Computed values

## V5Mo5Cr2 [C2/m, #12]
r2SCAN results
formation energy from the elements: -0.04 eV/atom

## Cs2IrS2 [Immm, #71]
r²SCAN+rVV10 results
formation energy from the elements: -0.91 eV/atom

## BaAgCmTe3 [Cmcm, #63]
r²SCAN+rVV10 results
formation energy from the elements: -1.44 eV/atom

## LaCoNi2Ga4 [R-3m]
r2SCAN results
formation energy from the elements: -0.45 eV/atom

## La8Ag [I4/mmm, #139]
r2SCAN results
formation energy from the elements: 0.02 eV/atom

## SrIn2As [Amm2, #38]
r²SCAN+rVV10 results
formation energy from the elements: -0.60 eV/atom

## Ra3MnSn2O9 [P-3m1, #164]
r²SCAN+U results
formation energy from the elements: -2.38 eV/atom

## LiSnBr3 [Cmc2_1, #36]
r²SCAN+rVV10 results
formation energy from the elements: -1.15 eV/atom

## CuCr4VSe8 [F-43m, #216]
r2SCAN results
formation energy from the elements: -0.80 eV/atom

## LaAu3 [P63/mmc]
r2SCAN results
formation energy from the elements: -0.74 eV/atom

## V4WRu [P4/mmm, #123]
r2SCAN results
formation energy from the elements: -0.25 eV/atom

## Sr2PdGa2 [C2/m, #12]
r2SCAN results
formation energy from the elements: -0.59 eV/atom